Calculated properties

We ran DFT (r2SCAN) on Al2Li3 (space group #166) and found that its bulk modulus is 39 GPa. When Ag6SiO8Se (space group #141) is calculated with DFT (r2SCAN), the formation energy is -0.9 eV/atom. We ran r2SCAN+rVV10 on MgSbS2Cl (space group #12) and found that its formation energy is -1.2 eV/atom. We ran r2SCAN+U on Ti7Cr8LaF48 (space group #148) and found that its bulk modulus is 31 GPa. We ran DFT (r2SCAN) on Cu5Ba2Si4 (space group #12) and found that its density is 5.42 g/cm³, its energy above competing phases is 56 meV/atom, its cohesive energy is 4.11 eV/atom and its states at Fermi level is 0.31 per eV per atom. When the (010) surface plane of NiY2S (space group #63) is calculated with the study of adsorption in HSE06+D4 (starting from r2SCAN's structures), the adsorption energy of H by HSE06+D4 is -1.07 eV, the adsorption energy of CO by HSE06+D4 is -2.50 eV and the adsorption energy of H less that of CO by HSE06+D4 is 1.43 eV. We ran DFT (r2SCAN) on Th3P2Te (space group #194) and found that its density is 8.94 g/cm³, its energy above competing phases is 15 meV/atom, its cohesive energy is 6.08 eV/atom and its states at Fermi level is 0.60 per eV per atom. When WY6O12 (space group #148) is calculated with QSGW, the least direct gap by QSGW is 6.29 eV. We ran DFT (r2SCAN) on Al3PtTi2 (space group #65) and found that its shear modulus is 83 GPa and its Young's modulus is 209 GPa. When Mg2GeSe4 (space group #62) is calculated with r2SCAN+rVV10, the density is 4.39 g/cm³, the energy above competing phases is -24 meV/atom and the cohesive energy is 3.63 eV/atom. When InSiAs (space group Imm2) is calculated with r2SCAN+rVV10, the net magnetic moment is 0.0 μB/atom. When the (110) surface of RuCuGa2 (space group Fm-3m) is calculated with the study of adsorption in HSE06 (starting from r2SCAN's structures), the adsorption energy of H by HSE06 is -0.43 eV, the adsorption energy of N by HSE06 is 1.34 eV and the adsorption energy of H less that of N by HSE06 is -1.772 eV.